Crystal	Symmetry	System	Theory	Remark	Result
Pt2NiGa	P4/mmm	Pd substituting for Pt, 1 in 16	r2SCAN	-	cell parameter a 3.898 Å; c-axis length 3.617 Å; ⟨d⟩ from the doped site to its 12 NNs 2.691 Å; relative change in volume per atom 0.380 %
Zn$_{2}$Au$_{2}$LaBa	P-3m1	-	r2SCAN	doubtful: the k-mesh, or the interpolation on it, may be too coarse	cell parameter a 4.634 Å; c-axis length 8.277 Å